First-principles data

* hexagonal Zr2Fe2GeSi in P-6: r2SCAN, by a search for non-collinear orders net moment with spins free to turn 0.00 μB per formula unit